Calculated properties

formula	space group	case	functional	remark	mean clamped-ion dielectric constant	mean long-wavelength refractive index
rhombohedral CsGeBr3	R3m	+1% biaxial strain in the (0001) plane	GGA-PBE	doubtful	4.008	2.002